## Ni1 Rh1 Sc1 Y1 (space group F-43m)
PBEsol results
softest optical mode frequency at q = 0 (negative if unstable): 107.7 cm-1
EPC constant λ: 0.234
electron MFP at 300 K: 11.41 nm

## Ba2 F2 O1 Se2 V2 (space group I4/mmm), under uniaxial strain of +0.75% in the [100] direction
SevenNet-0 (machine-learned potential) results
remark: not the ground state; without LO-TO splitting
maximum zone-center phonon frequency (no LO-TO splitting): 232 cm-1

## HfZrMoIr (space group F-43m)
BEEF-vdW results
density of electronic states g(E) within roughly 0.2 eV on either side of the Fermi level: 0.888 states/eV per atom
average vF: 3.759 10⁵ m/s
VRH shear modulus G: 82.93 GPa
isotropic Young's modulus in the Voigt–Reuss–Hill (VRH) scheme: 216.0 GPa
C11: 320.9 GPa
C12: 112.8 GPa

## Au2 Hf1 In1 (space group P4/mmm)
PBEsol results
bulk elastic modulus: 116 GPa